Within r²SCAN, Ge (Fd-3m) with O on 3.12% of the Ge sites (1.4×10²¹ cm⁻³) (periodic array of neutral dopants, at the undoped r2SCAN lattice, site symmetry mm2, no spin-orbit coupling, conduction band edge taken at L) (remark: not checked against measurements; the host is distorted throughout the cell; another form is close in energy, and other methods may prefer it; its carriers are neither clearly free nor bound; the valence band edge is ill-defined) is found to have a shift on doping of the fourth-lowest level into which the valence band edge splits of 0.504 eV, a spectral weight of the fourth-lowest level into which the valence band edge splits of 8 %, a shift on doping of the fifth-lowest level into which the valence band edge splits of 0.653 eV and a spectral weight of the fifth-lowest level into which the valence band edge splits of 20 %. An O atom (bonded to 2 In and 1 Ga; 2.97 Å from the defect) at an O vacancy with one H 2.4 Å away (charge -1; as H on metal; the missing O was bonded to 1 In and 2 Ga; the metals nearest to the vacant site are Ga at 1.3 Å, In at 1.9 Å, Ga at 2.2 Å, Ga at 3.6 Å and In at 3.6 Å) in amorphous indium-gallium oxide (1:1 In:Ga) was studied in LAK on r2SCAN geometries (remark: such values missed their lab check; a learned potential made the glass; metals trap two of the electrons, and in HSE06 such forms are almost never as stable as charge +1), where its quadrupole coupling C_Q of ¹⁷O equals 5.20 MHz. Within r2SCAN on HSE06 geometries, substitutional As next to substitutional Mg in cubic diamond (C) (charge 0, spin 1/2, about C3v symmetry, nucleus: C with 4 C at 1.54 to 1.57 Å, 3.4 Å from the atom with the most spin, mean of 3 alike) is found to have a net spin on the atom (in its Voronoi cell) of 0.007 electrons. Within r2SCAN+rVV10, the band of the bend of CH bonded to two C (mixed with the C-C stretch of CH bonded to two C; O-C stretch of CH3 bonded to O; the 3rd highest in wavenumber of 8 such; one mode per cell) at the reacting site after the step O-H* + SiPh(OMe)3 → O-SiPh(OMe)2* + MeOH on hydroxylated (101) face of α-cristobalite SiO2 with 4.9 OH nm⁻² present as single silanols (1.6 nm² per periodic cell) (remark: not checked against measurements; the product may have lower forms) is found to have an infrared intensity (per cell, field normal to the surface) of 42 km/mol. F/H-terminated GaN(10-10) (F on every top Ga, H on every top N) in which 1.0 N nm⁻² have each been exchanged for 3 F (0.99 nm² slab cell) was studied in r2SCAN+rVV10 (remark: a rebuilt layer, which a real surface needn't reach), where its highest occupied level of the slab's upper half (relative to vacuum) equals -8.02 eV and its lowest unoccupied level of the slab's upper half (relative to vacuum) equals -5.47 eV. Within HISS, an O vacancy with added NH near the interface of amorphous Al2O3 on amorphous InGaZnO4 (6.4 Å into the amorphous InGaZnO4 from interface 1) (remark: one site in one model; the defect moves or rebonds away from this site; a lower structure may be missing; the passivant doesn't stay bonded at the defect; includes a wider rearrangement of the stack; an unsure charge correction; its depth differs with its charge; not checked against measurements) is found to have a binding energy (positive if bound) relative to a free NH radical (charge +2 before and after) of 1.66 eV, a binding energy (positive if bound) relative to a free NH radical (Fermi level at the VBM of amorphous InGaZnO4) of 10.30 eV and a binding energy (positive if bound) relative to a free NH radical (Fermi level at mid-gap of amorphous InGaZnO4) of 3.69 eV. MeOH adsorbed on AlN(0001), with three F for every four top Al atoms (molecular adsorbate, areal density 1.00 nm⁻²) was studied in RPBE-D3//r2SCAN+rVV10 (remark: not checked against measurements; the slab has an unscreened polarization field; a bond of the surface opens), where its adsorption energy (negative if bound) equals -2.17 eV. An F atom (bonded to Mo; F-Mo 1.81 Å) of intact adsorbed MoF6 on fluorinated m-HfO2(-111) at a coverage of 18.3 F atoms nm⁻² (surface coverage 0.76 nm⁻²) was studied in HSE06 ΔSCF on r2SCAN+rVV10 geometries (remark: its lab check passed, but had no case like this; the surface is metastable, as it has a lower form; a bond of the surface opens; less sure, as electrons probably drifted into a level that the hole pulls down), where its core-level F 1s binding energy (from the vacuum level of the adsorbate-free surface, calibrated to one measured line) equals 693.74 eV. Within rev-vdW-DF2, DMAS/bare TiC(100) (molecular adsorbate, areal density 0.82 nm⁻²) (remark: the same calculation in r2SCAN+rVV10 missed its lab check; at best metastable, as a reacted form is lower in r2SCAN+rVV10) is found to have an adsorption energy (negative if bound) of -1.50 eV. outward diffusion of O at the Al-terminated γ-TiAl(110) surface (indices of the four-atom cell, the most weakly bound atom of an adsorbed layer of 10.2 O atoms/nm² (7 per cell), with the others left on the surface, from its most stable site 2.15 to 5 Å deep to that up to 2.15 Å deep) was studied in r2SCAN+rVV10 on rescaled rev-vdW-DF2 geometries (remark: not checked against measurements; the slab may have a lower magnetic state), where its overall barrier (without zero-point energy) equals 1.05 eV. Within ωB97X-D3(BJ), the transition state of the gas-phase ligand exchange SiH(N(CH3)2)3 + Zn(C2H5)2 → Si(CH2CH3)(N(CH3)2)3 + ZnH(C2H5) (singlet-state reaction) is found to have a magnitude of the imaginary frequency of 188 cm-1, a N-Zn distance (additional bond between the two reactants) of 2.10 Å, a N-Zn Mayer bond order (additional bond between the two reactants) of 0.39, a Si-Zn distance (additional bond between the two reactants) of 2.45 Å, a Si-Zn Mayer bond order (additional bond between the two reactants) of 0.21 and a total Hirshfeld charge on the first reactant's atoms of -0.03 e. Within ωB97M-V/SMD//B3LYP-D4, the third transition state of NH3-aided water attack on the silicon nitride model cluster Si(NH2)F2-N(SiH3)2 in aqueous solution (Si–N cleavage pathway) (3 further explicit waters, etchant at 1 mol/L, associative path; at this point: H transfer) is found to have a Si-N Wiberg bond order (bond to the leaving group) of 0.71, an intrinsic atomic orbital charge on the central Si of 1.89 e and an intrinsic atomic orbital charge on the leaving N of -1.32 e.